## CoNi2Ga6 (space group P-3m1), (10-10)-oriented surface, thickness t = 3.5 Å
HSE06 hybrid DFT results
work function: 4.0 eV

## IrGaAl4 (space group I41/amd), (010) surface, 10.5 Å film
DFT (PBEsol) results
work function: 4.5 eV

## ordered Ta2Ge0.5Si0.5, film, in (101) orientation,, thickness ≈ 8 Å, Pb substituted for the outermost Ge
DFT (PBEsol) results
work function: 4.1 eV

## Mg4La2IrRh (space group Amm2), (010)-oriented surface, thickness t = 4.1 Å
optB88-vdW results
work function: 3.2 eV

## BaCuGa2 (space group Cmcm), (001)-oriented surface, thickness t = 10.6 Å
SOGGA results
work function: 3.5 eV

## LiTiFePt (space group F-43m), (110) surface, 8.3 Å film
DFT (PBEsol) results
work function: 3.7 eV

## CuGe2As3 (space group Imm2), (100) surface, 7.9 Å film
DFT (PBEsol) results
work function: 4.9 eV

## neptunium monotelluride (space group Pm-3m), (110)-oriented surface, thickness t = 13.1 Å
DFT (PBEsol) results
work function: 3.3 eV